First-principles data

* single Zn atom adsorbed on monolayer MoS2: PBEsol (remark: the same calculation in r2SCAN+rVV10 missed its lab check on barriers) adatom migration barrier for hopping in the most favorable direction 0.036 eV
* Au adatom on Au(111), ε_biax = −3%: r2SCAN+rVV10 (remark: not checked against measurements) adatom migration barrier for hopping in the most favorable direction 0.061 eV
* Co monomer on Ag(111): RPBE (remark: the same calculation in r2SCAN+rVV10 missed its lab check on barriers) adatom migration barrier for hopping in the most favorable direction 0.047 eV
* single Ru adatom on Au(1 ML, pseudomorphic)/W(110): r2SCAN+rVV10 (remark: not checked against measurements; the added element's arrangement is assumed) adatom migration barrier for hopping in the most favorable direction 0.450 eV, E_exch, barrier for swapping with a top-layer atom 0.597 eV